crystal, symmetry, system, functional, remark, result
perovskite SrZrO3 supercell of 8 formula units with 1 Zr replaced by Y and another 1 by Nb, -, "lowest-energy arrangement found, stress-free, space group P-1, pseudocubic axes with a ≤ b ≤ c, single domain at 0 K, clamped strain", r2SCAN+rVV10 with PBEsol's Born charges and ε∞, this method missed its lab check, static relative permittivity εr (lowest principal value) 32.6; intermediate principal static dielectric constant 56.6; largest principal static dielectric constant 63.7
amorphous SiO2 on amorphous InGaZnO4 (model 2), -, O atom (bonded to 1 Si at 1.62 Å and 2 In at 2.04 to 2.36 Å; 3.1 Å from the defect's centre; 0.5 Å into the amorphous InGaZnO4 from the interface) at an O vacancy with added 2 H (charge +2; 1.1 Å into the amorphous SiO2 from the interface) in a stack, PBEsol ΔSCF on HSE06 geometries, atoms' shifts narrowly missed their lab check; one small model of the interface, "defect-induced shift in the O 1s binding energy of the same atom 0.91 eV; O 1s core-level shift in the initial-state approximation, with respect to the same atom in the absence of the defect 0.97 eV; final-state relaxation contribution to the O 1s BE shift vs. the same atom with no defect -0.06 eV"
(001)-oriented anatase TiO2 after surface hydroxylation (4.7 × 10¹⁴ terminal OH groups/cm²), -, "C atom (in C6H18N3Ti; bonded to 3 H and N; one of 6 alike) of the adsorbed product of the step O-H* + Ti(NMe2)4 → O-Ti(NMe2)3* + HNMe2, θ = 0.78 nm⁻²", r2SCAN ΔSCF on r2SCAN+rVV10 geometries, not checked against measurements; the real surface's full reconstruction is left out; the product may have lower forms, "shift of the C 1s binding energy relative to C bonded to 3 H and N in gaseous Ti(NMe2)4, mean over 8 alike atoms -0.19 eV; initial-state part of the C 1s shift (relative to C bonded to 3 H and N in gaseous Ti(NMe2)4, a mean over 8 such atoms) 0.76 eV; final-state (screening) part of the C 1s shift (relative to C bonded to 3 H and N in gaseous Ti(NMe2)4, a mean over 8 such atoms) -0.95 eV"
β-Ga2O3, #12, "v_{O}-C_{O} complex, 3-fold Ga-coordinated O site (mean distance 1.91 Å) and 4-fold Ga-coordinated O site (mean distance 2.01 Å), total magnetic moment 1 μB for q = +1 and 0 μB for q = 0, metastable configuration for q = 0", DD-r2SCAN, one charge is never the lowest (negative U); the host also self-traps holes; such values missed their lab check, FWHM at 0 K of the luminescence from hole capture by a centre of charge 0 0.59 eV
gas-phase abstraction Ru(CH2CHCHCH2)(PhEt) + O → Ru(cyclo[C(CH2CH2)CHCHCHCHCH])(CH2CHCHCH2) + OH, -, PhEt: ethylbenzene, ωB97X-D3(BJ) (ωB97X-V for some structures), -, entropy of activation along the spin-triplet route from free reactants at 298 K (1 bar standard state) -117.7 J/(mol K); ΔE_ZPE (triplet TS minus separated reactants) -16.6 kJ mol⁻¹
bare (110) surface of RuAl, -, "ordered monolayer of the phosphonic acid C8H19O3P (R-PO(OH)2 → RPO3* + H2, R = octyl), 2-molecule cell, 3.19 molecules/nm²", r2SCAN+rVV10 on rev-vdW-DF2 geometries, not checked against measurements; r2SCAN+rVV10's magnetism here may be an artefact, work function Φ of the uncoated substrate 4.82 eV
one H2 molecule on free-standing monolayer 1H-MoSe2 with a vacancy of one Mo and three of its Se neighbours (cut from the upper face), -, -, r2SCAN+rVV10, "r2SCAN+rVV10 missed its lab check on the few such cases measured; the defect has reconstructed, with an atom moved to another site; the molecule can also react with the sheet", "upper-side physisorption energy E_ads, negative for binding -0.062 eV"
Zr, P63/mmc, Mn migration by the interstitial mechanism, r2SCAN, not checked against measurements; activation energies built on it missed their lab check, migration energy along [001] 0.22 eV; activation energy for migration in three dimensions 0.35 eV
Ti2AlN, #194, "MAX phase, relaxed shear along [1-100] on (0001)", PBEsol, not checked against measurements, γ_eng at τ_peak 12.2 %
amorphous oxide of In and Ga in the atomic ratio 3:1, -, "O atom (bonded to 2 In and 1 Ga at 1.87 to 2.33 Å), pristine structure from quench run 7", HSE06 on r2SCAN geometries, such values missed their lab check; a learned potential made the glass, electric quadrupole coupling constant C_Q of the O-17 nucleus -3.69 MHz
WC, P-6m2, "Ti migration by the vacancy mechanism, on W's site, paired with a vacancy of W", RPBE on r2SCAN geometries, not checked against measurements; activation energies built on it missed their lab check, "migration barrier within the (001) plane 3.78 eV; Em (3D), upper bound 4.03 eV; peak energy of the highest impurity–vacancy exchange step, measured from the most strongly bound impurity–vacancy pair 2.14 eV"
β-Si3N4(0001) with 6.0 OH and 6.0 NH per nm², -, "loss peak (mostly the bend of NH bonded to two Si) in the infrared difference spectrum (after less before, reacting groups only, field normal to the surface, 20 cm-1 line width) of the step O-H* + HfCl4 → O-HfCl3* + HCl, 1.5 nm² cell", r2SCAN+rVV10, not checked against measurements; the product may have lower forms, "loss of infrared intensity per cell, expressed as that of a single line of equal height 23 km/mol"
amorphous phase of In-Ga-Zn-O with 3:2:1 cation stoichiometry, -, "O atom (bonded to 1 In, 1 Ga and 1 Zn; 3.33 Å from the defect) at an O vacancy holding one H (charge -1; as H on metal; the missing O was bonded to 1 In, 2 Ga and 1 Zn; nearest metals Ga at 1.8 Å, Ga at 2.2 Å, In at 2.5 Å, Ga at 3.0 Å and Zn at 3.2 Å)", LAK on r2SCAN geometries, "such values missed their lab check; a learned potential made the glass; it may ionize in a larger cell; metals trap two of the electrons, and in HSE06 such forms are almost never as stable as charge +1; includes a lasting rearrangement of the glass; the sign means little, as η is near 1", electric quadrupole coupling constant C_Q of the O-17 nucleus -4.28 MHz
Al2Ti, Cmmm, "randomly placed Ti atoms on Al sites, 6.2 per 100 lattice sites, or 9% of the Al sites, begun with parallel moments", PBEsol, relaxed without spin, typical Ti–Ti nearest-neighbor distance 2.82 Å; typical nearest-neighbor distance from Ti to Al 2.73 Å; typical Al–Al nearest-neighbor distance 2.75 Å
NH3 on Ru(0001) with 2.9 preadsorbed PF3 per nm², -, surface cell area 1.02 nm², rev-vdW-DF2, -, "shortest N-Ru distance (adsorbate N, surface Ru) 2.20 Å; d(N–H) in the adsorbate 1.03 Å"
clean (-111) surface of monoclinic HfO2, -, "one impact of a neutral 25 eV Ar atom, θ = 30°, impact parameters 0.55 Å to Hf at 1.2 Å below the top and 1.68 Å to O at 0.6 Å below the top, T = 0 K, depth z positive into the slab from the highest host atom, z < 0 above it", r2SCAN molecular dynamics, "one trajectory, not a mean", depth of the projectile at t = 1.2 fs -2.73 Å; depth of the projectile at t = 7.1 fs -2.16 Å; depth of the projectile at t = 13 fs -1.60 Å; depth of the projectile at t = 18.9 fs -1.04 Å; depth of the projectile at t = 24.9 fs -0.52 Å; depth of the projectile at t = 30.2 fs -0.24 Å
the reaction CH3CCH* → CH2CCH* + H* on Al/Cu-terminated η2-CuAl(001) (axes b < c < a), -, -, rev-vdW-DF2, not checked against measurements, reaction energy with each species adsorbed separately 0.27 eV
isolated W adatom on Mo(110) with 25% Pb in the top layer, -, -, r2SCAN+rVV10, "not checked against measurements; the adatom is metastable, as it's lower once it enters or rearranges the surface; the added element's arrangement is assumed", activation energy for adatom hopping along the easiest direction 1.930 eV; barrier for replacement of a surface-layer atom by the adatom (exchange process) 1.666 eV
interstitial O near the interfaces of the HfO2/SiO2 stack on Si(001), -, "2.0 Å into the amorphous SiO2 from interface 2, the first interface of SiO2 with HfO2, bonded to 2 Hf + 1 Si at charge -2", TASK, one site in one model; shallow levels aren't counted; the defect moves or rebonds away from this site, Fermi-level-independent charge state within the band gap of Si -2 e
amorphous phase of In-Ga-Zn-O with 5:1:6 cation stoichiometry, -, "O atom (bonded to 3 In and 1 Zn; 2.89 Å from the defect) at interstitial H (charge +1; as a hydroxyl; nearest metals In at 2.6 Å, Zn at 2.7 Å, In at 2.8 Å, In at 2.8 Å and Ga at 2.9 Å)", r2SCAN, such values missed their lab check; a learned potential made the glass, electric quadrupole coupling constant C_Q of the O-17 nucleus 1.73 MHz; electric field gradient asymmetry parameter 0.27
reaction CH3C(CH)(CH3)NH2* + O* → CH3C(C)(CH3)NH2* + OH* on the W(110) surface, -, -, RPBE//rev-vdW-DF2, -, activation barrier with respect to the separately adsorbed reactants 1.36 eV
"gaseous 1,3-C4H6", -, "name: 1,3-butadiene", binary-encounter-Bethe (BEB) theory on G0W0 levels//ωB97X-D3(BJ), not checked against measurements, peak position of the electron-impact ionization cross section 72 eV
Al3Sc, #221, "randomly placed In atoms on Al sites, 25.0 defects per 100 lattice sites, i.e. 33% of the Al sublattice, static lattice, directionally averaged", PBEsol + Kubo-Greenwood, "over 15% unsure, as the sampled cells differ", residual electrical resistivity 12.8 micro-ohm cm; residual electrical resistivity normalized by defect concentration 0.51 μΩ cm per % of sites
gaseous PtCl2(PMe3), -, name: dichloro(trimethylphosphine)platinum, ωB97X-D3(BJ), -, zero-point vibrational energy (ZPVE) 3.240 eV